First-principles data

Within r²SCAN, AcAu2 [P6/mmm] is found to have a density of 13.04 g/cm³, an energy above competing phases of -63 meV/atom, a cohesive energy of 4.38 eV/atom and a states at Fermi level of 0.56 per eV per atom.
tetragonal zircon bismuth vanadium tetraoxide was studied in r²SCAN, where its density equals 6.26 g/cm³, its energy above competing phases equals -64 meV/atom and its cohesive energy equals 5.17 eV/atom. In the lab, it shows a density of 6.25 g/cm³ (dreyerite, X-ray).
Sr$_{2}$NiCu [P6$_{3}$/mmc] was studied in r²SCAN, where its density equals 4.13 g/cm³, its energy above competing phases equals 20 meV/atom, its cohesive energy equals 3.07 eV/atom and its states at Fermi level equals 0.79 per eV per atom.
Li$_{4}$ScAl$_{3}$ [Im$\bar{3}$m] was studied in r²SCAN, where its density equals 1.91 g/cm³, its cohesive energy equals 2.69 eV/atom and its states at Fermi level equals 0.244 per eV per atom.